Formula; Space group; Theory; Result
Pd₆LaCa; P4/mmm; BEEF-vdW; volume 18.9 Å³/atom
TaLaO₄; Pbcn; DFT (r2SCAN); "density 7.15 g/cm³; cohesive energy 7.39 eV/atom"
Li2Zn2GaAlAs4; I-42m; DFT (r2SCAN); net magnetic moment 0.00 μB/atom
Ba3GeO; R-3; DFT (r2SCAN); "density 4.91 g/cm³; energy above competing phases 225 meV/atom; cohesive energy 3.86 eV/atom; states at Fermi level 0.47 per eV per atom"